Computed values

- K₁₇Fe₅O₁₆ (#8): HSE06 calculated band-gap energy 3.38 eV
- Y8C3NSe3 (R-3m): r²SCAN calculated band-gap energy 0.00 eV